First-principles data

With DFT (r2SCAN), we obtain for Sc4Ru3Pt in R-3m, #166 an interband ε2 (3 eV) of 11 and an interband ε2 (5 eV) of 13. Calculations on AuNbS2 in P63/mmc, #194 with DFT (r2SCAN) yield an interband ε2 (0.5 eV) of 0.00, an interband ε2 (0.75 eV) of 1.0, an interband ε2 (1 eV) of 7.1, an interband ε2 (1.25 eV) of 9.5, an interband ε2 (1.5 eV) of 9.2 and an interband ε2 (2 eV) of 12. With DFT (r2SCAN), we obtain for NbPdS2 in P63/mmc an interband ε2 (0.5 eV) of 30, an interband ε2 (0.75 eV) of 17, an interband ε2 (1 eV) of 8.6, an interband ε2 (1.25 eV) of 9.1, an interband ε2 (1.5 eV) of 13 and an interband ε2 (2 eV) of 8.6. With DFT (r2SCAN), we obtain for SrCu2Ga3 in Cmcm, #63 an interband ε2 (0.5 eV) of 35, an interband ε2 (0.75 eV) of 23, an interband ε2 (1 eV) of 24, an interband ε2 (1.25 eV) of 40, an interband ε2 (1.5 eV) of 36 and an interband ε2 (2 eV) of 29. Calculations on UN in R-3m with DFT (r2SCAN) yield an interband ε2 (0.5 eV) of 27, an interband ε2 (0.75 eV) of 24, an interband ε2 (1 eV) of 25, an interband ε2 (1.25 eV) of 20, an interband ε2 (1.5 eV) of 17 and an interband ε2 (2 eV) of 22. Calculations on Sr3Rh3P in C2/m with DFT (r2SCAN) yield an interband ε2 (3 eV) of 10 and an interband ε2 (5 eV) of 4.3. With DFT (r2SCAN), we obtain for ScZrAsP in P4/mmm, #123 an interband ε2 (0.5 eV) of 6.2, an interband ε2 (0.75 eV) of 6.7, an interband ε2 (1 eV) of 8.2, an interband ε2 (1.25 eV) of 7.7, an interband ε2 (1.5 eV) of 7.5 and an interband ε2 (2 eV) of 8.7. With DFT (r2SCAN), we obtain for Ti2NiPdCu2Al2 in P-4m2 an interband ε2 (3 eV) of 12 and an interband ε2 (5 eV) of 11. Calculations on Mg5In8Sn in I-4, #82 with DFT (r2SCAN) yield an interband ε2 (0.5 eV) of 191, an interband ε2 (0.75 eV) of 133, an interband ε2 (1 eV) of 92, an interband ε2 (1.25 eV) of 63, an interband ε2 (1.5 eV) of 46 and an interband ε2 (2 eV) of 25. Calculations on Y6GeAs5 in C2/m, #12 with DFT (r2SCAN) yield an interband ε2 (3 eV) of 7.8 and an interband ε2 (5 eV) of 9.2. Calculations on Ni2ZnIn in Fm-3m with DFT (r2SCAN) yield an interband ε2 (0.5 eV) of 5.3, an interband ε2 (0.75 eV) of 3.9, an interband ε2 (1 eV) of 7.0, an interband ε2 (1.25 eV) of 11, an interband ε2 (1.5 eV) of 11 and an interband ε2 (2 eV) of 8.8. With DFT (r2SCAN), we obtain for CaPd8Ga4 in I4/mmm an interband ε2 (0.5 eV) of 102, an interband ε2 (0.75 eV) of 58, an interband ε2 (1 eV) of 37, an interband ε2 (1.25 eV) of 28, an interband ε2 (1.5 eV) of 21 and an interband ε2 (2 eV) of 15. With DFT (r2SCAN), we obtain for Nb2Ge in I4/mcm an interband ε2 (3 eV) of 15 and an interband ε2 (5 eV) of 9.9. With DFT (r2SCAN), we obtain for Ca2InSi in Amm2, #38 an interband ε2 (3 eV) of 13 and an interband ε2 (5 eV) of 6.2. Calculations on Nd3B2N4 in Immm with DFT (r2SCAN) yield an interband ε2 (0.5 eV) of 4.4, an interband ε2 (0.75 eV) of 2.5, an interband ε2 (1 eV) of 2.2, an interband ε2 (1.25 eV) of 4.1, an interband ε2 (1.5 eV) of 2.4 and an interband ε2 (2 eV) of 3.1. Calculations on Tl8HgS4 in R-3m, #166 with r²SCAN+rVV10 yield an interband ε2 (0.5 eV) of 1.6, an interband ε2 (0.75 eV) of 1.7, an interband ε2 (1 eV) of 3.0, an interband ε2 (1.25 eV) of 5.8, an interband ε2 (1.5 eV) of 8.1 and an interband ε2 (2 eV) of 13.